Computed values

With r2SCAN meta-GGA, we obtain for AlW₆O₁₅F₆ (space group R-3) a net moment of 0.0 μB/atom.
With DFT (PBEsol), we obtain for Y₄ZrRuRhN (space group C2) a net moment of 0.0 μB/atom.
Calculations on PdAu (space group I41/amd) with r2SCAN meta-GGA yield a net moment of 0.0 μB/atom.
With r2SCAN meta-GGA, we obtain for SiB (space group P63/mmc) a net moment of 0.0 μB/atom.
Calculations on InPb4Bi (space group Amm2) with r2SCAN meta-GGA yield a net moment of 0.0 μB/atom.
Calculations on LiZrSe₂ (space group I4₁/amd) with DFT (PBEsol) yield a net moment of 0.0 μB/atom.
Calculations on Ag₂MgSiTe₄ (space group Pc) with r2SCAN meta-GGA yield a net moment of 0.0 μB/atom.
Calculations on NiTi(BO3)2 (space group R-3) with r2SCAN+U yield a net moment of 0.0 μB/atom.